magnesium vanadium oxide MgV4O10 [P-1] by r2SCAN+U => calculated minimum vertical gap between the valence and conduction bands 1.37 eV
Co2Te3O8 [C2/c] by DFT-HSE06 => calculated minimum vertical gap between the valence and conduction bands 4.26 eV, D_calc 5.41 g/cm^3, energy above the lowest-energy combination of other phases -34 meV atom⁻¹